Computed values

At the harmonic transition-state theory on optB88-vdW//rev-vdW-DF2 level, the reaction Me-amd* → CH3CNCH3* + CH3N* on Al/Sc-terminated Al3Sc(111) (Me-amd: N,N'-dimethylacetamidinate) (remark: the same calculation in rev-vdW-DF2 missed its lab check on barriers) shows a 200 °C forward rate constant, log10(k/s⁻¹) of 9.4, a 300 °C forward rate constant, log10(k/s⁻¹) of 9.9, a 400 °C forward rate constant, log10(k/s⁻¹) of 10.4 and a 300 °C reverse rate constant per site at unit coverages, log10(k/s⁻¹) of 0.8.
According to HSE06, oxygen interstitial (O_i) in amorphous Ga-Zn oxide with Ga:Zn = 2:1 (site with a peroxide configuration at q = 0, O–Ga and O–Zn bonds of 1.89 and 2.22 Å on one O and 1.86 and 2.05 Å on the other, respectively) (remark: a learned potential made the glass; not checked against measurements, and a related check on crystals missed; one site in one model) has a (0/2-) defect level above the top of the valence band of 1.64 eV.
According to RPBE//r2SCAN+rVV10, the reaction Br* + H* → HBr(g) (recombinative desorption) at an atom of a step's edge and a top atom bonded to it (Si-Br and C-H) on H-precovered 4H-SiC(000-1) surface with bilayer steps, bare only where the reaction needs open sites (2.62 nm² slab cell) (remark: r2SCAN+rVV10 missed its lab check on barriers; the saddle may be that of another motion) has a reaction barrier of 3.29 eV, an E<sub>b</sub>,rev referenced to the adsorbed products of -0.01 eV and an effective energy barrier including the desorption step (largest climb from any state to any later state) of 3.30 eV.
At the r2SCAN on HSE06 geometries level, a substitutional Cu impurity at the Ti site in anatase (TiO<sub>2</sub>) (charge 0, spin 3/2, about C2v symmetry, nucleus: O with 2 Ti at 1.92 Å and 1 Cu at 1.97 Å, 1.97 Å from the atom with the most spin) (remark: a lower, rearranged state exists; in a test radical the isotropic part was over 25% off the all-electron value) shows an a<sub>iso</sub>(¹⁷O) of -20.1 MHz and a ¹⁷O anisotropic hfi parameter (A∥ − a)/2 of -10.9 MHz.
According to transition-state theory on optB88-vdW//r2SCAN+rVV10, tricarbonyl(trimethylenemethane)ruthenium adsorbed on Si<sub>3</sub>N<sub>4</sub> (amorphous, 4.3 F and 4.3 NH per nm² of surface) (cell footprint 1.16 nm², gas pressure set to 10 Pa) (remark: not checked against measurements; one patch of a glass that a learned potential made; the slab has a lower form) has a log₁₀ of the equilibrium fractional surface coverage of the undissociated molecule at 250 °C, reactions excluded of -6.1.
According to rev-vdW-DF2, CH<sub>3</sub>C(O)<sub>2</sub>CHC(CH)O(a) → CH<sub>3</sub>C(O)<sub>2</sub>CHC(C)O(a) + H(a) on the Ru(10-11) facet (remark: not checked against measurements) has an energy of reaction with all species adsorbed separately of -0.53 eV.
According to PBE0-D3(BJ) on r2SCAN+rVV10 geometries, the reaction Si-O + H2O → Si-OH + H-O of one molecule with one Si-O bond in porous organosilicate glass (SiCOH) with two methyl groups to three Si (modelled as Si27C18O45H54) (at one 1.62 Å bond picked as typical, with the attacked Si bonded to 3 O and 1 C, and the leaving O to 2 Si at an angle of 141° to the bond) (remark: the same calculation in r2SCAN+rVV10 missed its lab check on reaction energies; the glass is a bond-switching model) has an overall reaction energy from the free gas molecule and guest-free glass to the product (negative if downhill) of 0.23 eV.
According to r2SCAN on HSE06 geometries, an O interstitial in HfZrO<sub>4</sub> (Pc) (polar orthorhombic phase, Hf and Zr in alternate (001) planes, charge -1, spin 1/2, about C1 symmetry, nucleus: Zr with 8 O at 2.07 to 2.51 Å, 2.11 Å from the atom with the most spin) (remark: this charge is never the stable one; the isotropic part lacks core polarization; in a test radical the isotropic part was over 25% off the all-electron value) has a ⁹¹Zr anisotropic hyperfine coupling constant b (A∥ = a + 2b) of -0.87 MHz.
At the PBE0-D3(BJ) level, the gas-phase reaction TaCl4(hmds) → TaCl4 + hmds (hmds: bis(trimethylsilyl)amido) (remark: not checked against measurements) shows a bond dissociation enthalpy at 298 K of 366.1 kJ mol⁻¹ and a reaction entropy at a temperature of 298 K and a pressure of 1 bar of 244 J/(mol K).
According to HSE06-D3(BJ)//r2SCAN+rVV10 with a CCSD(T) cluster correction, the etch step (*O)3TiF + HF(g) → (*O)2TiF2···*OH (HF adding across the Ti-O back bond; Ti in place of the reacting Si atom) on α-cristobalite SiO<sub>2</sub> cut along the (101) plane and hydroxylated to 4.9 Q³ Si–OH groups per nm² (periodic slab with a lateral area of 1.63 nm²) (remark: r2SCAN+rVV10 missed its lab check on barriers) has an E<sub>a</sub> (from the adsorbed state) of 0.43 eV, a transition state energy E<sub>TS</sub> referenced to the free reactants of 0.04 eV, a ΔE‡_rev of 0.47 eV and an overall activation barrier ΔE‡ (largest uphill difference between any state and a subsequent one) of 0.43 eV.
At the r2SCAN + a Boltzmann size-effect model level, Ti<sub>2</sub>AlN MAX phase (monocrystalline with (10-11) top facet, current flow along [-12-10], zero surface specularity) (remark: not checked against measurements; its bulk resistivity comes from a calculation that missed its lab check) shows a film resistivity ρ at t = 5 nm, T = 295 K of 28.9 uOhm cm, a film resistivity ρ at t = 10 nm, T = 295 K of 22.5 uOhm cm and a film resistivity ρ at t = 20 nm, T = 295 K of 19.0 uOhm cm.
At the r2SCAN+rVV10 level, SiF<sub>4</sub> on clean α-Al<sub>2</sub>O<sub>3</sub>(0001) (molecular adsorption, coverage 0.73 nm⁻²) (remark: partly dissociated, with a bond stretched by over 18%; a bond of the surface opens) shows a surface deformation energy of 1.95 eV, a deformation energy of the adsorbate of 4.45 eV, an interaction energy between the deformed adsorbate and the deformed surface of -8.70 eV, a ΔE<sub>c</sub>,nl on adsorption (nonlocal dispersion term) of -0.27 eV, a zero-point energy change upon adsorption (ΔZPE) of 0.04 eV and a highest harmonic vibrational frequency of the adsorbate of 1007 cm^-1.
According to ωB97X-D3(BJ), gaseous SnO(OH)⁻ (singlet, anion of: hydroxooxotin) has a zero-point vibrational energy of 0.407 eV.
According to optB88-vdW//r2SCAN+rVV10, the reaction [C4H12NSi]* + Mo(NtBu)2(NMe2)2 → NMe2* + [C4H12NSi]Mo(NtBu)2(NMe2)* (Mo(NtBu)2(NMe2)2 = bis(tert-butylimido)bis(dimethylamido)molybdenum) at a full inhibitor layer of bis(dimethylamino)dimethylsilane (bound by SiMe2(NMe2)2 → SiC4H12N* + C2H6N*; 1.3 per nm²) on bare (110) face of tungsten (lateral cell area: 1.48 nm²) (remark: not checked against measurements; a higher saddle may lie on the way) has a ΔE<sub>TS</sub> (vs. separated reactants) of 2.55 eV and an activation barrier relative to the adsorbed state of 3.53 eV.
According to HSE06, AuTe2Cl (Cmcm, no. 63) (structure optimized with r2SCAN, axes chosen so that b > c > a) (remark: without dispersion, so weakly bound layers or chains may lie too far apart; its Fermi surface is small, so slight doping could change this greatly) has a ballistic-limit conductance per cross-sectional area, current crossing the (001) plane of 0.0129 ×10¹⁵ S/m², a ballistic-limit conductance per cross-sectional area, current crossing the (100) plane of 0.0193 ×10¹⁵ S/m², a ballistic-limit conductance per cross-sectional area, current crossing the (010) plane of 0.00243 ×10¹⁵ S/m², a ballistic-limit conductance per cross-sectional area, current crossing the (110) plane of 0.0184 ×10¹⁵ S/m², a ballistic-limit conductance per cross-sectional area, current crossing the (101) plane of 0.0191 ×10¹⁵ S/m² and a ballistic-limit conductance per cross-sectional area, current crossing the (011) plane of 0.0106 ×10¹⁵ S/m².
At the r2SCAN level, O-deficient orthorhombic Pca2_1 Hf<sub>0.5</sub>Zr<sub>0.5</sub>O<sub>2</sub> with uncompensated vacancies on 4.69% of the O sites (fully relaxed, single Hf<sub>16</sub>Zr<sub>16</sub>O<sub>61</sub> SQS) (remark: not checked against measurements) shows a polycrystalline bulk modulus in the Hill approximation of 203 GPa and an arithmetic mean of the Voigt and Reuss shear moduli of 108 GPa.
According to r2SCAN-D4//ωB97X-D3(BJ), the gas-phase electron-impact dissociative ionization SnH<sub>3</sub>(SH) + e⁻ → H⁺ + SnH<sub>2</sub>(SH) + 2e⁻ (remark: not checked against measurements) has a minimum energy thermochemically required for the reaction at 0 K of 16.56 eV.
According to LDA on r2SCAN+rVV10 geometries, a slab model of the monoclinic ZrO<sub>2</sub> (111) surface (P21/c, free-standing, 5 cation layers) (pristine surfaces, ε<sub>biaxial</sub> = +3%) (remark: not checked against measurements) has a surface energy (mean of both faces, relative to the equally strained crystal) of 1.59 J m⁻², a relative energy (unstrained monoclinic P21/c bulk taken as zero) of 609.2 meV per cation, an energy of the equally strained parent crystal relative to the unstrained bulk monoclinic (P21/c) phase of 88.5 meV per cation and an abs(E<sub>vac</sub>(top face) − E<sub>vac</sub>(bottom face)) of 0.00 eV.
According to ωB97M-V//ωB97X-D3(BJ), gaseous Ag(OH) (name: hydroxosilver) has a ΔE<sub>relax</sub> (cation, neutral geometry → cation geometry) of -0.24 eV and an anion relaxation energy (E<sub>relaxed</sub> − E<sub>neutral</sub> geometry) of -0.08 eV.
At the PBEsol level, a substitutional Al impurity at the Pt site in PtSi (Pnma) (remark: not checked against measurements; the crystal distorts easily, so it may depend on the cell) shows an E<sub>f</sub> − E<sub>f</sub>,min for Al sites, Pt-rich limit bounded by zero native defect formation energy of 2.89 eV, an E<sub>f</sub> − E<sub>f</sub>,min for Al sites, Si-rich limit bounded by zero native defect formation energy of 0.96 eV and a ΔE<sub>f</sub> relative to the most stable Al site (midpoint chemical potentials) of 1.92 eV.
At the HSE06 level, monoclinic (P21/c) HfO2 with Y on 12.5% of the cation sites, Ce on 6.25% of the cation sites and compensating vacancies on 3.12% of the O sites (stress-free, one quasi-random Hf26Y4Ce2O62 cell) (remark: not checked against measurements) shows a mean electronic dielectric constant of 4.20.
According to harmonic transition-state theory on r2SCAN+rVV10//rev-vdW-DF2, the reaction MoH2(Cp)* → MoH(Cp)* + H* on Si-terminated hexagonal MoSi2(10-11) (remark: the same calculation in rev-vdW-DF2 missed its lab check on barriers) has a 200 °C forward rate constant, log10(k/s⁻¹) of 10.4, a 300 °C forward rate constant, log10(k/s⁻¹) of 10.9, a 400 °C forward rate constant, log10(k/s⁻¹) of 11.3 and a 300 °C reverse rate constant per site at unit coverages, log10(k/s⁻¹) of 8.5.
At the HSE06 on r2SCAN geometries level, an O atom (bonded to 1 In and 2 Ga at 1.81 to 2.12 Å) in amorphous InGaZnO_x (In/Ga/Zn molar ratio 1/4/1) (pristine structure from quench run 2) (remark: such values missed their lab check; a learned potential made the glass) shows a ¹⁷O C_Q of 5.53 MHz.
According to r2SCAN, an In atom (bonded to 5 O; 2.66 Å from the defect) at an O vacancy holding one H (charge +1; as H on metal; the missing O was bonded to 1 In and 2 Ga; nearest metals Ga at 2.1 Å, Ga at 2.5 Å, In at 3.1 Å, Ga at 3.2 Å and Ga at 3.6 Å) in In-Ga-O in the amorphous phase (In:Ga at. ratio 2:1) (remark: such values missed their lab check, which had only other elements; a learned potential made the glass) has an indium-115 quadrupolar coupling C_Q of 192 MHz and an asymmetry parameter of the nuclear quadrupole interaction of 0.73.
At the HSE06-D3(BJ)//r2SCAN+rVV10 with a CCSD(T) cluster correction level, the etch step (*Si)(*SiH)2SiH + CF2(g) → (*SiH)2SiH-CF2-*Si (CF2 inserting into the Si-Si back bond) on H/Si(110) at a coverage of one H on every top-layer Si atom (periodic slab with a lateral area of 1.25 nm²) (remark: r2SCAN+rVV10 missed its lab check on barriers) shows an E<sub>a</sub> (from the adsorbed state) of 1.80 eV, a transition state energy E<sub>TS</sub> referenced to the free reactants of 1.67 eV, a ΔE‡_rev of 2.71 eV and an overall activation barrier ΔE‡ (largest uphill difference between any state and a subsequent one) of 1.80 eV.
At the ωB97M-V//ωB97X-D3(BJ) level, the gas-phase dissociation GeH2(SMe2)⁺ → GeH2⁺ (as loosely held pieces) + Me2S (remark: not checked against measurements) shows a ΔE of dissociation at 0 K of 2.43 eV.
According to r2SCAN, an O atom (bonded to 2 In, 1 Ga and 1 Zn; 2.72 Å from the defect) at an O vacancy (charge +2; the missing O was bonded to 1 In and 3 Zn; nearest metals Zn at 2.2 Å, In at 2.2 Å, Zn at 2.4 Å, Zn at 2.5 Å and Zn at 3.3 Å) in InGaZnO<sub>4</sub> in the amorphous state (remark: not checked against measurements; a learned potential made the glass; without the cell's charged background, about 0.2 eV higher per unit of positive charge; with the core hole its sign may differ) has an initial-state chemical shift of the O 1s binding energy from its mean in the defect-free film of 0.77 eV and an initial-state oxygen 1s core-electron binding energy minus that of the same atom without the defect of 0.70 eV.
At the PBEsol level, t-phase Hf<sub>0.5</sub>Zr<sub>0.5</sub>O<sub>2</sub> (space group P42/nmc) with 12.5 cation% Sc and 12.5 cation% Nb (fully relaxed, single Hf<sub>12</sub>Zr<sub>12</sub>Sc<sub>4</sub>Nb<sub>4</sub>O<sub>64</sub> SQS) (remark: not checked against measurements) shows a mean electronic dielectric constant of 5.51.
According to r2SCAN + Boltzmann transport with a constant relaxation time, TiSnSb (Fddd) (r2SCAN-relaxed structure, a < b < c) (remark: this method missed its lab check on Hall coefficients for a constant mean free path; the mean Hall coefficient's sign depends on the scattering that is assumed) has a weak-field ordinary Hall coefficient at 295 K with the magnetic field along the a axis of -0.820 ×10⁻¹⁰ m³/C, a 295 K ordinary Hall coeff. (low field, B along b, − for electrons, + for holes) of -8.45 ×10⁻¹⁰ m³/C, an initial slope dρ_H/dB of the ordinary Hall resistivity at 295 K for B ∥ c (negative if electron-like) of -3.06 ×10⁻¹⁰ m³/C and a 295 K ordinary Hall coeff. (low field, avg. over directions, − for electrons, + for holes) of -4.11 ×10⁻¹⁰ m³/C.
According to r2SCAN+rVV10, hexagonal wurtzite ZnO containing magnesium on 50% of cation sites, arranged as whole columns along [0001] (Zn<sub>24</sub>Mg<sub>24</sub>O<sub>48</sub> supercell, zero stress) (remark: this method missed its lab check) has an ε∞ (E ⊥ c) of 3.40 and a high-frequency dielectric constant parallel to the c axis of 3.47.
At the r2SCAN ΔSCF on r2SCAN+rVV10 geometries level, an I atom (bonded to Ti of the surface; one of 2 alike) of reacted SiH2I2 (split into SiH2 (on Si and Ti) and 2 × I (on Ti)) on pristine (001) facet of C54-type TiSi<sub>2</sub> (areal coverage of 0.64 per square nanometer) (remark: its lab check passed, but had no case like this; the thin slab distorts; the surface is metastable, as it has a lower form; other products may be lower) shows an E<sub>B</sub>(I 3d5/2) (E<sub>F</sub> = 0, calibrated to one experimental line) of 618.95 eV.
At the optB88-vdW//rev-vdW-DF2 level, (CH<sub>3</sub>)<sub>3</sub>CN* dissociation to CH<sub>3</sub>C(CH<sub>2</sub>)(CH<sub>3</sub>)N* and H* on the Mo/N termination of β-Mo<sub>2</sub>N(001) (remark: the same calculation in rev-vdW-DF2 missed its lab check) shows an activation barrier relative to the adsorbed reactant of 0.88 eV.